First-principles data

formula  space group  system  theory  remark  result
amorphous In-Ga-Zn-O (In:Ga:Zn = 10:1:1)  -  In atom (bonded to 5 O; 3.28 Å from the defect) at an O vacancy (charge +2; the missing O was bonded to 3 In and 1 Zn; nearest metals In at 2.5 Å, In at 2.5 Å, In at 2.6 Å, Zn at 2.7 Å and In at 3.3 Å)  r²SCAN  such values missed their lab check, which had only other elements; a learned potential made the glass  quadrupole coupling C_Q of ¹¹⁵In 145 MHz; field-gradient asymmetry η 0.47
interstitial O in amorphous In-Ga-Zn oxide (In:Ga:Zn = 4:2:3)  -  at a site where it rests at charge 0 as a peroxide ion, with O bonded to Zn at 1.91 Å, In at 2.18 Å, and O bonded to In at 2.22 Å, In at 2.28 Å, In at 2.31 Å  HISS  a learned potential made the glass; not checked against measurements, and a related check on crystals missed; one site in one model  transition level below conduction band (0/-2) 1.51 eV; transition level above valence band (0/-2) 1.53 eV
gaseous Pt(OH)⁺  -  triplet, cation of: hydroxoplatinum  ωB97M-V//ωB97X-D3(BJ)  the singlet is spin-contaminated, so the true gap is probably about twice this  electronic energy of the singlet relative to the triplet 0.18 eV
Ga2O3 in the amorphous phase  -  O atom (bonded to 3 Ga; 3.57 Å from the defect) at an O vacancy holding one H (charge -1; as H on metal; the missing O was bonded to 3 Ga; nearest metals Ga at 1.1 Å, Ga at 1.6 Å, Ga at 2.5 Å, Ga at 3.1 Å and Ga at 3.4 Å)  LAK on r²SCAN geometries  such values missed their lab check; a learned potential made the glass; metals trap two of the electrons, and in HSE06 such forms are almost never as stable as charge +1  quadrupole coupling C_Q of ¹⁷O 5.73 MHz
monoclinic ZrO2  P21/c  F on O's site, charge 0, spin 1/2, on the O site with 3 Zr at a mean 2.09 Å, about C1 symmetry, nucleus: Zr with 7 O at 2.06 to 2.25 Å, 3.41 Å from the atom with the most spin  r²SCAN on HSE06 geometries  -  net spin on the atom (in its Voronoi cell) 0.037 electrons
gaseous RuFCl2  -  name: dichlorofluororuthenium  ωB97M-V//ωB97X-D3(BJ)  -  change in the anion's energy on relaxing from the neutral's geometry -0.65 eV
low-density a-InGaZnO4 (ρ = 5.24 g/cm³)  -  O atom (bonded to 2 Ga and 1 Zn at 1.83 to 1.94 Å), defect-free quenched configuration #6  LAK on r²SCAN geometries  such values missed their lab check; a learned potential made the glass  quadrupole coupling C_Q of ¹⁷O 4.91 MHz
the gas-phase reaction (CH3)3CNH2 → CH3C(CH3)CH3 + NH2  -  -  RPBE//PBE0-D3(BJ)  not checked against measurements  reaction enthalpy at 298 K 296.3 kJ/mol
4H-silicon carbide  #186  P–O defect pair (P_Si–O_i), 4H polytype, charge 0, spin 1/2, on the hexagonal site of Si, about Cs symmetry, nucleus: C with 4 Si at 1.88 to 1.90 Å, 3.52 Å from the atom with the most spin, mean of 2 alike  r²SCAN on HSE06 geometries  this charge is never the stable one  net spin on the atom (in its Voronoi cell) 0.005 electrons
amorphous ternary oxide containing indium and gallium in a mole ratio of 1 to 5  -  O atom (bonded to 3 Ga at 1.81 to 1.95 Å), defect-free quenched configuration #2  r²SCAN  such values missed their lab check; a learned potential made the glass  quadrupole coupling C_Q of ¹⁷O 6.20 MHz; field-gradient asymmetry η 0.15
addition reaction Nb((CH3)3CN)(N(CH3)2)3(g) + SiH4(g) → Nb((CH3)3CNH)(N(CH3)2)3(SiH3)(g)  -  -  PW6B95-D3(BJ)//ωB97X-D3(BJ)  not checked against measurements  reaction enthalpy at 298 K 31.3 kJ/mol
gas-phase protolysis Al(CH3CH(CH3)O)(CH3)2 + HCl → Al(CH3CH(CH3)O)(CH3)Cl + CH4  -  -  ωB97X-D3(BJ)  -  Al-C distance (reacting bond in the first reactant) 1.95 Å; Al-C Mayer bond order (reacting bond in the first reactant) 1.08; Hirshfeld charge on the Al in the first reactant 0.61 e; H-Cl distance (reacting bond in the second reactant) 1.28 Å; H-Cl Mayer bond order (reacting bond in the second reactant) 0.99
trifluoroacetylacetone (enol) adsorbed on Si(100)-(2×1), with one OH and one H on each dimer, and every OH on the same side of the row  -  coverage 0.85 × 10¹⁴ cm⁻², molecular state  RPBE-D3//r²SCAN+rVV10  not checked against measurements; at best metastable, as a reacted form is lower in r2SCAN+rVV10  adsorption energy (negative if bound) -0.55 eV
F-covered Al(100) at a coverage of 9.4 F atoms/nm², starting from the clean surface  -  1.27 nm² surface cell  r²SCAN+rVV10  a rebuilt layer, which a real surface needn't reach  mean Bader charge before the modification (surface Al bonded to 1 F of the added atoms) 0.00 e; mean Bader charge after the modification (surface Al bonded to 1 F of the added atoms) 0.50 e; mean length of the intact back bonds to Al before the modification (surface Al bonded to 1 F of the added atoms) 2.842 Å; mean length of the intact back bonds to Al after the modification (surface Al bonded to 1 F of the added atoms) 2.837 Å
aqueous half-reaction [Fe(NH3)(H2O)5]³⁺ + e⁻ ⇌ [Fe(NH3)(H2O)5]²⁺  -  -  ωB97M-V/SMD//B3LYP-D4 with no outer waters and a literature proton hydration energy  this method missed its lab check; the method's mean absolute error on like measurements is 0.49 V  standard reduction potential vs SHE 1.81 V
amorphous In-Ga-Zn-O (In:Ga:Zn = 2:1:2)  -  O atom (bonded to 2 In and 2 Zn; 2.75 Å from the defect) at interstitial H (charge -1; as a hydroxyl; nearest metals Zn at 2.5 Å, In at 2.6 Å, Ga at 2.6 Å, Zn at 2.6 Å and Zn at 2.7 Å)  LAK on r²SCAN geometries  such values missed their lab check; a learned potential made the glass; it may ionize in a larger cell; metals trap two of the electrons, and in HSE06 such forms are almost never as stable as charge +1  quadrupole coupling C_Q of ¹⁷O 2.14 MHz